Simulation summary

| formula | system | functional | remark | result |
|---|---|---|---|---|
| amorphous SiO2 with 4.1 OH/nm² | reaction O-H* + SiCl4 → O-SiCl3* + HCl, 1.45 nm² supercell, gas pressure 10 Pa | transition-state theory on rev-vdW-DF2//r2SCAN+rVV10 | this method missed its lab check on sticking probabilities; one patch of a glass that a learned potential made; the adsorbed and transition states count from slightly different forms of the surface; the slab has a lower form | log10 of the net turnover frequency in s⁻¹ at 150 °C, neglecting competing reactions -7.8; log10 of the net turnover frequency in s⁻¹ at 250 °C, neglecting competing reactions -6.4; log10 of the net turnover frequency in s⁻¹ at 350 °C, neglecting competing reactions -5.5; log10 of the net turnover frequency in s⁻¹ at 450 °C, neglecting competing reactions -4.7 |
| amorphous Si3N4 with 4.3 NH2 and 4.3 NH per nm² | reaction N-H* + MoO2Cl2 → N-MoO2Cl* + HCl at a full inhibitor layer of acetylacetone (enol) (bound by Hacac + NH2* → C5H7O2* + NH3; 3.4 per nm²), less one molecule per cell,, 1.16 nm² cell, gas at 10 Pa | transition-state theory on r2SCAN+rVV10 | not checked against measurements; its edge-sharing tetrahedra may be unusually reactive; one patch of a glass that a learned potential made; the slab has a lower form; with estimated vibrations | log10 of the net turnover frequency in s⁻¹ at 250 °C, neglecting competing reactions -2.4; log10 of the net turnover frequency in s⁻¹ at 400 °C, neglecting competing reactions -2.2; log10 of the net turnover frequency in s⁻¹ at 550 °C, neglecting competing reactions -2.0 |